compound	symmetry	method	remark	result
ZrGe2O6	P-31m	G0W0@r²SCAN	-	bandgap calculated with G0W0 5.89 eV
cubic In7Ga24VN32	P-43m	r2SCAN	the magnetic order is undecided	magnetization M 0.03 μB per atom
hexagonal Na3Sr3Bi2P	P-62m	evGW0 from r²SCAN	-	minimum vertical QP gap in eigenvalue-only self-consistent GW with fixed W (evGW0) 1.61 eV
triclinic Sr8Y3Cu8ScNb4O32	P1	r²SCAN+U	-	magnetization M 0.00 μB per atom
ZrAu3	Pmmn	PBEsol	-	crystal density 15.93 g/cc; energy relative to the most stable decomposition products -24 meV per atom; total density of states (TDOS) at E_F 0.50 per eV per atom
hexagonal Cu6ZnGe	P-6m2	PBEsol	-	V/N 11.9 Å³ per atom
Fe3Zn	Cmmm	r2SCAN	-	formation energy from the elements 0.00 eV per atom
tetragonal BaAg2SiSe4	I-42m	HSE06	-	magnetization M 0.00 μB per atom